Simulation summary

With r2SCAN+U, we obtain for CuNi2CrO6 (R3) a D$_{calc}$ of 5.82 g cm⁻³, a formation energy with respect to competing phases of 108 meV per atom and a D(E$_F$) of 0.46 per eV per atom.
With r²SCAN, we obtain for HgMnS$_2$ (R3m) a max. atomic moment of 4.18 Bohr magnetons, a saturation magnetisation μ_0M_s of 0.00 T and a ferromagnetic stabilization energy relative to the lowest competing magnetic order of -81.4 meV per magnetic atom.
Calculations on CuAuCrO$_5$ (C2/m) with r2SCAN+U yield a max. atomic moment of 0.42 Bohr magnetons, a saturation magnetisation μ_0M_s of 0.00 T and a ferromagnetic stabilization energy relative to the lowest competing magnetic order of -42 meV per magnetic atom.
With r²SCAN, we obtain for Sc$_2$GaN$_3$ (Pmn2$_1$) a formation energy per atom of -1.6 eV atom⁻¹.
With r2SCAN+rVV10, we obtain for WSb2Se5 (P3) a D$_{calc}$ of 6.75 g cm⁻³, a formation energy with respect to competing phases of 41 meV per atom and an atomization energy per atom of 3.81 eV atom⁻¹.
With r²SCAN, we obtain for tetragonal YNbO$_4$ a formation energy per atom of -3.5 eV atom⁻¹.
Calculations on Si3O4N2H2 (I-42d) with r2SCAN+rVV10 yield a D$_{calc}$ of 2.30 g cm⁻³, a formation energy with respect to competing phases of 37 meV per atom and an atomization energy per atom of 5.65 eV atom⁻¹.
Calculations on CrHfNSe$_2$ (R$\bar{3}$m) with r2SCAN+rVV10 yield a volume per atom of 17 A^3/atom.
With PBEsol, we obtain for Mn$_2$Fe$_5$Be$_6$ (R$\bar{3}$m) a D$_{calc}$ of 6.32 g cm⁻³, a formation energy with respect to competing phases of 61 meV per atom and a D(E$_F$) of 0.77 per eV per atom.
With r²SCAN, we obtain for the (010) surface of NaCuMn2Se3 (Cmcm) a VBM depth below vacuum of 4.1 eV.
With r²SCAN, we obtain for TaWNi$_6$ (Pmm2) a volume per atom of 12 A^3/atom.
Calculations on LiCuIn$_2$Te$_4$ (P222$_1$) with r2SCAN+rVV10 yield a bulk modulus B of 39 GPa.
Experimentally, MnBi (NiAs type, low-temperature phase, P63/mmc) has a saturation moment per atom of 1.92 μB. With r2SCAN+rVV10, we obtain for MnBi (P4/nmm) a net magnetic moment μ of 2.0 μ_B/atom.
With r2SCAN+rVV10, we obtain for Mn$_2$PdBi$_2$ (P3m1) a net magnetic moment μ of 0.9 μ_B/atom.
Calculations on Cu$_2$GaO$_4$ (Imma) with r2SCAN+U+rVV10 yield a bulk modulus B of 197 GPa.
Calculations on ScOBr (Pmmn) with r2SCAN+D4 yield a shear modulus of 24 GPa and a modulus of elasticity of 58 GPa.